DFT results

HSE predicts that Zr incorporated on the Hf sublattice (Zr_Hf) in HfTiP in No. 157 (1 out of 9) has a density of states within about 0.4 eV of the Fermi level of 0.605 states/eV per atom.
GGA-PBEsol gives Nb5WC3N3 in P3m1 a density of states within about 0.4 eV of the Fermi level of 0.378 states/eV per atom.
r²SCAN predicts that Hf4Co2CuRh in No. 123 has a spin polarisation near the Fermi level of 18.58 %, a largest spin moment on one atom of 1.553 μB and an energy of mixing from Hf2CoRh and Hf2CoCu in the P4/mmm structure of -44.34 meV/atom.
GGA-PBEsol gives a neutral Pt vacancy in ZrIrPt2 in P4/mmm (32-atom cell) a density of states within about 0.4 eV of the Fermi level of 0.524 states/eV per atom.
GGA-PBEsol gives the neutral Ba vacancy (V_Ba) (10-fold site) in Ba2ZnS3 in No. 62 (48-atom cell, μ_i = μ_i(pure element)) (remark: doubtful) a formation energy of 7.08 eV.
GGA-PBEsol gives a (100)-oriented AlBP2 surface in No. 31 (8.6 Å thick film) a calculated smallest direct gap of 1.644 eV.
optB88-vdW gives CaMgAgGaSe4 in No. 82 a hole mass (harmonic mean over directions) of 1.988 m_e.
HSE gives a (101)-oriented CaMg5La4 surface in No. 123 (15.4 Å thick film) a calculated band gap of 0.00 eV.
N12 predicts that Ca2CuGa3Al4 in No. 115 has a density of states within about 0.4 eV of the Fermi level of 0.296 states/eV per atom.
vdW-DF3-opt2 predicts that Pb incorporated on the Bi sublattice (Pb_Bi) in Zr6CuBi2 in No. 189 (16.7% Pb doping) has a density of states within about 0.4 eV of the Fermi level of 0.941 states/eV per atom.
r2SCAN+D3(BJ) predicts that ordered AlAs0.5Sb0.5 in No. 26 has a hole mass (harmonic mean over directions) of 0.284 m_e.
PET-MAD-S 1.6 (machine-learned potential) gives La26As13Te11Br2 in No. 1 (dopants on nearby sites) an interaction energy of the pair (negative for attraction) of 0.055 eV.